Simulation summary

bare, unpassivated (1̄11) surface of the monoclinic polymorph of HfO₂, C atom (in C11H10Co2O5; bonded to O and Co; one of 4 alike) of the adsorbed product of the step CCTBA → CO* + C11H10Co2O5* (CCTBA dissociates at its Co-C bond), adsorbed at a surface density of 0.76 × 10¹⁴ per cm²
functional: r2SCAN+rVV10
remark: the product may have lower forms
interatomic distance between bonded C and O atoms: 1.14 Å
interatomic distance between bonded C and Co atoms: 1.76 Å
vertical offset Δz from the highest non-H atom of the pre-adsorption surface: 4.6 Å

clean (100)-oriented MgO surface, C atom (bonded to O and 2 C, and to O of the surface) of intact adsorbed hexafluoroacetylacetone (enol), adsorbed at a surface density of 0.71 × 10¹⁴ per cm²
functional: r2SCAN+rVV10
remark: at best metastable, as a reacted form is lower; a bond of the surface opens
interatomic distance between bonded C and O atoms: 1.39 Å
d_min(C–C): 1.50 Å
maximum bond distance r_max(C–C): 1.54 Å
C–O bond length to the surface: 1.45 Å
vertical offset Δz from the highest non-H atom of the pre-adsorption surface: 1.9 Å